{"compound": "Mn1 Rh2 V1", "space_group": "Fm-3m", "system": "transition: Curie", "method": "PBE linear response, Monte Carlo", "TC from linear-response Jij [K]": 327}
{"compound": "Co1 Mn1 Si1", "space_group": "P-62m", "system": "transition: Curie", "method": "PBE linear response, Monte Carlo", "TC from linear-response Jij [K]": 676}